With HISS, we obtain for a neutral P interstitial in BaPt2P2 (I4/mmm) (25-atom cell) a density of states within about 0.4 eV of the Fermi level of 0.195 states/eV per atom.
With DFT (r2SCAN), we obtain for intermetallic Ti₂TaAl₉ (C2/m, monoclinic) a lattice constant a of 13.79 Å, a lattice constant b of 5.409 Å, a lattice constant c of 5.062 Å, a density of 4.595 g/cm³, a mean distance to the nearest neighbour of 2.695 Å and a β of the conventional cell of 96.11 °.
Calculations on neutral antisite Ta on the Zr sublattice (Ta_Zr) in hafnium zirconium tantalum selenide Hf₂Zr₂TaSe₁₀ (P3̄m1, trigonal) (45 atoms per supercell, pure elements as reference) with HSE06+D3(BJ) (remark: doubtful: it includes the strain energy of another functional's geometry) yield a defect formation energy of 2.44 eV.
With PET-OMat-S (machine-learned potential), we obtain for a (110)-oriented surface of intermetallic VRuCoGa (P4mm, tetragonal) (t_film = 8.4 Å) a surface energy of 1.79 J/m².
Calculations on Ca₃Al₃Si₂TaO₁₄ (P321, trigonal) with B1WC yield a calculated widest gap near the Fermi level of 6.203 eV and a calculated gap between filled and empty levels of 6.203 eV.
Calculations on Sr substituting for Ba in BaMg2 (P63/mmc) (1 in 12) with optB88-vdW yield a density of states within about 0.4 eV of the Fermi level of 0.825 states/eV per atom.
Calculations on Pb substituting for Ag in AgNiTe2 (R-3m) (1 in 7) with SOGGA (remark: doubtful) yield a substitution energy of 0.08 eV.
With PET-OMat-S (machine-learned potential), we obtain for the vanadium ruthenium telluride VRuTe₃ (R3̄, rhombohedral) a shear modulus (Hill average) of 29.76 GPa, a Young's modulus (Hill average) of 76.98 GPa, an elastic constant C11 of 95.37 GPa, an elastic constant C12 of 39.83 GPa, an elastic constant C13 of 52.46 GPa and an elastic constant C33 of 79.27 GPa.
Calculations on a Hf-on-Ti substitution (Hf_Ti) in intermetallic Zr₂TiGa₂ (C2/m, monoclinic) (substituted fraction x = 1/7) with hybrid DFT (HSE06) yield a density of states within about 0.4 eV of the Fermi level of 0.622 states/eV per atom.
Calculations on a (010)-oriented surface of magnesium zinc oxide Mg₂ZnO₃ (Cmmm, orthorhombic) (t_film = 12.7 Å) with MACE-MPA-0 (machine-learned potential) yield a surface energy of 0.65 J/m².
Calculations on intermetallic SrAu₂Zn₂ (I4/mmm, tetragonal) with r²SCAN+D3(BJ) yield a density of states within about 0.2 eV of the Fermi level of 0.392 states/eV per atom.
With hybrid DFT (HSE06), we obtain for the yttrium copper selenide YCuSe₂ (P3m1, trigonal) a calculated smallest direct gap of 2.602 eV.
With DFT (PBEsol), we obtain for Co4Ni6CuRu (I4/mmm) a density of 9.662 g/cm³, a mean distance to the nearest neighbour of 2.444 Å, a lattice constant a of 3.485 Å, a lattice constant c of 21.29 Å, a mean distance from Cu to its 12 nearest neighbours of 2.520 Å and a mean distance from Ru to its 12 nearest neighbours of 2.520 Å.
Calculations on an I-on-Te substitution (I_Te) in yttrium bismuth telluride Y₂BiTe (R3̄m, rhombohedral) (substituted fraction x = 1/7) with OFR2 yield a density of states within about 0.4 eV of the Fermi level of 0.478 states/eV per atom.
With hybrid DFT (HSE06), we obtain for La₄Ba₂Sb₃O₂ (I4/mmm, tetragonal) a density of states within about 0.4 eV of the Fermi level of 0.317 states/eV per atom.
With AM05, we obtain for the barium palladium sulfide BaPdS₂ (Cmcm, orthorhombic) an energy of formation of -1.33 eV per atom.